Computed values

compound  space group  case  measured  theory  result
SnTa4C2Te  No. 187  -  -  PBEsol  near-Fermi-level density of states (DOS, window half-width ≈ 0.2 eV) 0.479 states/eV per atom
Hf2VSSe5  No. 8  in the VPt2SSe5 lattice  -  rev-vdW-DF2  near-Fermi-level density of states (DOS, window half-width ≈ 0.2 eV) 0.499 states/eV per atom; spin polarization near the Fermi level 83.40 %; maximum local spin moment 1.176 μ_B
V3Ge  No. 223  in the V3Sn lattice  -  r²SCAN  near-Fermi-level density of states (DOS, window half-width ≈ 0.2 eV) 1.475 states/eV per atom
Ni2S3  No. 148  in the Ni2Se3 lattice  -  PBEsol  near-Fermi-level density of states (DOS, window half-width ≈ 0.2 eV) 0.622 states/eV per atom
SnGePb4  Cm  -3% uniaxial strain along [010]  -  PBEsol  near-Fermi-level density of states (DOS, window half-width ≈ 0.2 eV) 0.223 states/eV per atom; strain energy 3.493 meV per atom; uniaxial normal stress (compression negative) -1.020 GPa
Pt5ScSb  No. 123  -  -  SCAN+rVV10  near-Fermi-level density of states (DOS, window half-width ≈ 0.2 eV) 0.187 states/eV per atom
Ni5Fe3  No. 123  under 6 GPa  -  LDA  near-Fermi-level density of states (DOS, window half-width ≈ 0.2 eV) 0.832 states/eV per atom; spin polarization near the Fermi level -42.76 %; maximum local spin moment 2.483 μ_B
NiPt2Fe3  No. 12  under 9 GPa  -  WC  near-Fermi-level density of states (DOS, window half-width ≈ 0.2 eV) 0.731 states/eV per atom; spin polarization near the Fermi level -37.11 %; maximum local spin moment 2.715 μ_B
Ba2Pd3O5  Cmmm  at 15 GPa  -  r²SCAN  near-Fermi-level density of states (DOS, window half-width ≈ 0.2 eV) 0.477 states/eV per atom
Eu2CuAu3Sn4  C222  -  -  r²SCAN  near-Fermi-level density of states (DOS, window half-width ≈ 0.2 eV) 0.749 states/eV per atom; spin polarization near the Fermi level 57.72 %; maximum local spin moment 6.506 μ_B
FeGe2  I4/mcm  -  ordered moment = 1 μB (for Fe, 4.2 K, approximate)  HSE06  near-Fermi-level density of states (DOS, window half-width ≈ 0.2 eV) 0.219 states/eV per atom; spin polarization near the Fermi level 45.34 %; maximum local spin moment 2.559 μ_B
Al2Ca  No. 166  in the CaSn2 lattice  -  PBEsol  near-Fermi-level density of states (DOS, window half-width ≈ 0.2 eV) 1.039 states/eV per atom; avg. Fermi velocity vF 4.092 10⁵ m/s
AgFeIr2  Fm-3m  -  -  SOGGA  near-Fermi-level density of states (DOS, window half-width ≈ 0.2 eV) 0.992 states/eV per atom; avg. Fermi velocity vF 3.103 10⁵ m/s; spin polarization near the Fermi level 62.92 %; maximum local spin moment 2.898 μ_B
InAg7  No. 47  -  -  PBEsol  near-Fermi-level density of states (DOS, window half-width ≈ 0.2 eV) 0.263 states/eV per atom
Pt3PdCo4  No. 8  [100], [010] shear strain component = +1.5%  -  SOGGA  near-Fermi-level density of states (DOS, window half-width ≈ 0.2 eV) 0.940 states/eV per atom; spin polarization near the Fermi level -69.67 %; maximum local spin moment 1.918 μ_B
SbS  C2/m  -  -  N12  near-Fermi-level density of states (DOS, window half-width ≈ 0.2 eV) 0.118 states/eV per atom
CuRuSc2  No. 225  -  -  PBEsol  near-Fermi-level density of states (DOS, window half-width ≈ 0.2 eV) 0.542 states/eV per atom; avg. Fermi velocity vF 5.498 10⁵ m/s
ordered RhIn0.25Al0.75  No. 123  -3% (001) biaxial strain, out-of-plane dimension fixed  -  AM05  near-Fermi-level density of states (DOS, window half-width ≈ 0.2 eV) 0.295 states/eV per atom
rock-salt GeC  -  -  -  LDA  near-Fermi-level density of states (DOS, window half-width ≈ 0.2 eV) 0.433 states/eV per atom; avg. Fermi velocity vF 7.216 10⁵ m/s
Al3N2Sb  Immm  -  -  HSE06  near-Fermi-level density of states (DOS, window half-width ≈ 0.2 eV) 0.243 states/eV per atom
Ti2RuNi2Al5  P4/mmm  -  -  r²SCAN  near-Fermi-level density of states (DOS, window half-width ≈ 0.2 eV) 0.585 states/eV per atom
CoRuZrHf  No. 216  -  -  r2SCAN+rVV10  near-Fermi-level density of states (DOS, window half-width ≈ 0.2 eV) 0.410 states/eV per atom; avg. Fermi velocity vF 4.538 10⁵ m/s; spin polarization near the Fermi level 56.15 %; maximum local spin moment 1.435 μ_B
ZrIn2C  No. 194  -  -  LDA  near-Fermi-level density of states (DOS, window half-width ≈ 0.2 eV) 0.787 states/eV per atom
face-centered cubic Sb  -  -  -  PBEsol  near-Fermi-level density of states (DOS, window half-width ≈ 0.2 eV) 0.691 states/eV per atom; avg. Fermi velocity vF 14.06 10⁵ m/s